Formula; Case; Functional; Remark; Bond dissociation energy D_0 [eV]
the gas-phase dissociation Mo(NtBu)2H2 → Mo(NtBu)H2 + NtBu; -; r²SCAN-D4//ωB97X-D3(BJ); "not checked against measurements; the double hybrid and the other functionals disagree"; 5.06
gas-phase dissociation GaMe2(NMe2) → GaMe2 + NMe2; -; B2GP-PLYP-D3(BJ)//ωB97X-D3(BJ); not checked against measurements; 3.48
the gas-phase dissociation HfCl(OH)3 → Hf(OH)3 + Cl; -; ωB97M-V//ωB97X-D3(BJ); not checked against measurements; 5.41
gas-phase dissociation BCl2(acac) → BCl(acac) + Cl; acac: acetylacetonato; r²SCAN-D4//ωB97X-D3(BJ); not checked against measurements; 3.29
GaCl(NSi₂H₆) + Cl channel of gas-phase GaCl₂(NSi₂H₆) dissociation; -; r²SCAN-D4//ωB97X-D3(BJ); not checked against measurements; 4.21
the gas-phase dissociation Zr(SH)4 → Zr(SH)3 + SH; -; CCSD(T)//ωB97X-D3(BJ); not checked against measurements; 3.82
bond scission in a free CF₃CHF molecule to form CF₃ and CHF; parent molecule: 1,2,2,2-tetrafluoroethyl radical; B2GP-PLYP-D3(BJ)//ωB97X-D3(BJ); not checked against measurements; 3.91
gas-phase dissociation InCl2(dmp) → InCl(dmp) + Cl; dmp: 3-dimethylaminopropyl; B2GP-PLYP-D3(BJ)//ωB97X-D3(BJ); not checked against measurements; 4.20